1. β-Si3N4(0001) with 6.0 OH and 6.0 NH per nm², band of the antisymmetric Si-N stretch of NH bonded to two Si (mixed with the bend of OH bonded to Si; one mode per cell) at the reacting site after the step O-H* + HfCl4 → O-HfCl3* + HCl, 1.5 nm² cell: r2SCAN+rVV10 (remark: the product may have lower forms) average interatomic distance in the bonds that stretch 1.701 angstrom, Cartesian interatomic force constant along the bond 21.5 eV/Å², proportion of the band due to the named motion 40 %
2. alpha-cristobalite SiO<sub>2</sub> (101) surface carrying 4.9 × 10¹⁴ single silanols/cm², band of the Si-O stretch of OH bonded to Mg and Si (one mode per cell) at the reacting site after the step Mg-O-H* + Hf(NMe2)4 → Mg-O-Hf(NMe2)3* + HNMe2 (earlier: MgCp2 binds at O-H and loses Cp as CpH, then H2O replaces the grafted group's Cp with OH, releasing CpH), slab model with a cell area of 1.6 nm²: GGA-PBEsol (remark: the product may have lower forms) average interatomic distance in the bonds that stretch 1.680 angstrom
3. bare Ir(111), band of the Ir-F stretch of F bonded to Ir (one mode per cell) at the reacting site before the step F* + H* → HF (earlier: HF dissociates at a bond to H), 1.0 nm² cell: r2SCAN+rVV10 average interatomic distance in the bonds that stretch 1.956 angstrom, Cartesian interatomic force constant along the bond 16.7 eV/Å²
4. (2×1) Si(001) with H termination everywhere else, band of the Si-B stretch of BH2 bonded to two Si (one mode per cell) at the reacting site after the step BH3(g) → BH2* + H* (at neighbouring atoms of two dimers in one row (bare Si and bare Si)), slab model with a cell area of 2.4 nm²: r2SCAN+rVV10 (remark: the product may have lower forms) average interatomic distance in the bonds that stretch 1.922 angstrom, Cartesian interatomic force constant along the bond 14.5 eV/Å²
5. surface-hydroxylated α-Al<sub>2</sub>O<sub>3</sub>(0001) with bridge-bonded OH at an areal density of 15.3 nm⁻², band of the O-H stretch of hydrogen-bonded OH bonded to two Al (one mode per cell) at the reacting site after the step O-H* + HfCl4 → O-HfCl3* + HCl, slab model with a cell area of 1.4 nm²: GGA-PBEsol (remark: the product may have lower forms) average interatomic distance in the bonds that stretch 0.979 angstrom
6. Si<sub>0.5</sub>Ge<sub>0.5</sub>(100)-(2×1) with the single dangling bond of every dimer atom passivated by H, band of the N-C stretch of CH3 bonded to N (mixed with the C-C stretch of CH3 bonded to C; 3 modes per cell) at the reacting site after the step Si-H* + Hf(NEtMe)4 → Si-Hf(NEtMe)3* + HNEtMe, slab model with a cell area of 1.2 nm²: rev-vdW-DF2 (remark: one random arrangement of the alloy; the product may have lower forms) average interatomic distance in the bonds that stretch 1.458 angstrom
7. Rh(111) (clean), band of the symmetric C-H stretch of CH3 bonded to Al and Rh (one mode per cell) at the reacting site before the step Cl* + AlMe2* → AlMe2Cl (earlier: AlMe2Cl monomer dissociates at its bond to Cl), slab model with a cell area of 1.0 nm²: rev-vdW-DF2 average interatomic distance in the bonds that stretch 1.106 angstrom
8. bare monoclinic ZrO2(-111), band of the Hf-O stretch of O bonded to Hf and two Zr (mixed with the skeletal bend at Zr bonded to seven O; one mode per cell) at the reacting site before the step HfCl3* → HfCl2* + Cl* (earlier: HfCl4 dissociates at its bond to Cl), 1.3 nm² cell: r2SCAN+rVV10 average interatomic distance in the bonds that stretch 1.970 angstrom, Cartesian interatomic force constant along the bond 14.1 eV/Å², proportion of the band due to the named motion 41 %
9. a-InGaZnO<sub>4</sub> with 6.9 surface OH sites per nm², band of the Si-O stretch of O bonded to Ga and Si (one mode per cell) at the reacting site after the step O-SiH2(NEt2)* + H2O → O-SiH2(OH)* + HNEt2 (earlier: SiH2(NEt2)2 binds at O-H and loses NEt2 as HNEt2), slab model with a cell area of 1.2 nm²: GGA-PBEsol (remark: one small patch, and a learned potential made the glass; the product may have lower forms) average interatomic distance in the bonds that stretch 1.632 angstrom
10. bare (110) facet of InAs, band of the symmetric N-C stretch of CH3 bonded to N (one mode per cell) at the reacting site after the step SiMe3(NMe2) → SiMe3* + NMe2*, slab model with a cell area of 1.6 nm²: rev-vdW-DF2 (remark: the product may have lower forms) average interatomic distance in the bonds that stretch 1.448 angstrom
11. hydroxylated m-HfO<sub>2</sub>(-111) with 2.3 terminal and 2.3 bridging OH groups per nm², band of the Al-O stretch of OH bonded to Al and Hf (mixed with the bend of OH bonded to Al and Hf; one mode per cell) at the reacting site after the step O-H* + AlMe3 → O-AlMe2* + CH4, slab model with a cell area of 1.3 nm²: r2SCAN+rVV10 (remark: the product may have lower forms) average interatomic distance in the bonds that stretch 1.844 angstrom, Cartesian interatomic force constant along the bond 8.9 eV/Å², proportion of the band due to the named motion 50 %
12. Ge(111), with one H on each top Ge atom, band of the Ge-H stretch of GeH bonded to three Ge (4 modes per cell) at the reacting site after the step Ge-H* + MoO2Cl2 → Ge-MoO2Cl* + HCl, 1.2 nm² cell: rev-vdW-DF2 (remark: the product may have lower forms) average interatomic distance in the bonds that stretch 1.556 angstrom
13. bare Mo(110), band of the antisymmetric W-F stretch of F bonded to Mo and W (2 modes per cell) at the reacting site after the step WF6 → WF5* + F*, 1.1 nm² cell: GGA-PBEsol (remark: the product may have lower forms) average interatomic distance in the bonds that stretch 1.980 angstrom
14. Ru(0001) (clean), band of the symmetric C-H stretch of CH2 bonded to O and Ru (one mode per cell) at the reacting site after the step OMe* → H2C=O* + H* (earlier: OMe is adsorbed alone), slab model with a cell area of 1.0 nm²: GGA-PBEsol (remark: the product may have lower forms) average interatomic distance in the bonds that stretch 1.107 angstrom
15. AlN(10-10) with all Al on-top sites singly occupied by NH<sub>2</sub> and all N on-top sites by H, band of the N-H stretch of NH bonded to three Al (one mode per cell) at the reacting site before the step N-H* + N-Hf(NH2)3* → (N)2Hf(NH2)2* + NH3 (earlier: HfCl4 binds at N-H and loses Cl as HCl, then NH3 replaces the grafted group's Cl with NH2, releasing HCl (three times)), slab model with a cell area of 0.9 nm²: GGA-PBEsol (remark: another conformer than in r2SCAN+rVV10) average interatomic distance in the bonds that stretch 1.031 angstrom
16. bare (110) facet of InP, band of the symmetric Mo-O stretch of O bonded to In and Mo (one mode per cell) at the reacting site after the step MoO2Cl2 → MoO2Cl* + Cl*, slab model with a cell area of 1.5 nm²: GGA-PBEsol (remark: the product may have lower forms) average interatomic distance in the bonds that stretch 1.724 angstrom